ordered Ba0.5Sr0.5HfO3 (space group P4/mmm), uniaxial [001] strain of -1% by SCAN (remark: doubtful) => hole eff. mass (directional harmonic avg.) 1.255 m_e
H4MnO2BrCl (space group Cm), +1.5% uniaxial strain along [010], other dimensions held by GGA-PBE (remark: doubtful) => hole eff. mass (directional harmonic avg.) 2.057 m_e
antiferrodistortive SrTiO3, uniaxial [001] strain of -1.5% by GGA-PBEsol (remark: doubtful) => hole eff. mass (directional harmonic avg.) 1.347 m_e
MgHfO3 (space group P4mm), cell parameters taken from MgTiO3 by r²SCAN (remark: doubtful) => hole eff. mass (directional harmonic avg.) 1.459 m_e
ordered AgCl0.25I0.75 (space group P3m1), uniaxial strain ∥ [11-20]: +2%, transverse dimensions constant by LDA => hole eff. mass (directional harmonic avg.) 0.562 m_e, strain energy per atom 1.460 meV atom⁻¹, uniaxial tensile stress (negative in compression) 0.816 GPa
beta-tridymite SiO2 (space group P63/mmc), +4.5% shear strain between [1-100] and [11-20] by revPBE+D3(BJ) (remark: doubtful) => hole eff. mass (directional harmonic avg.) 1.520 m_e
SnSi2O6 (space group C2), cell parameters taken from GeSi2O6 by rev-vdW-DF2 => hole eff. mass (directional harmonic avg.) 2.617 m_e
CdZn2Te3 (space group C2221), +2.25% biaxial strain in (100), no Poisson relaxation by r²SCAN => hole eff. mass (directional harmonic avg.) 0.238 m_e, strain energy per atom 8.558 meV atom⁻¹, mean in-plane stress (negative in compression) 2.041 GPa
LiAgGeS3 (space group P21) by r2SCAN+D3(BJ) => hole eff. mass (directional harmonic avg.) 1.627 m_e
BiSbSe2Te (space group R3m) by r2SCAN+D3(BJ) => hole eff. mass (directional harmonic avg.) 0.298 m_e
PbCaTi2O6 (space group P4/mmm) by GGA-PBE => hole eff. mass (directional harmonic avg.) 0.488 m_e
ordered AlP0.8As0.2 (space group Imm2), uniaxial strain ∥ [100]: -3%, transverse dimensions constant by r²SCAN => hole eff. mass (directional harmonic avg.) 0.427 m_e, strain energy per atom 10.32 meV atom⁻¹, uniaxial tensile stress (negative in compression) -5.257 GPa
La2ScAlO6 (space group P4/mmm) by GGA-PBE => hole eff. mass (directional harmonic avg.) 0.777 m_e
Cs2LiLaF6 (space group Fm-3m) by r²SCAN (remark: doubtful) => hole eff. mass (directional harmonic avg.) 3.300 m_e
wurtzite AlSb, under biaxial strain of +2.25% in the (0001) plane by PBE+D3 => hole eff. mass (directional harmonic avg.) 0.177 m_e [lab value: unstrained AlSb (F-43m): hole mass 0.4 m_e (mean value)]
Ge2SnN4 (space group Pm) by GGA-PBE (remark: doubtful) => hole eff. mass (directional harmonic avg.) 3.245 m_e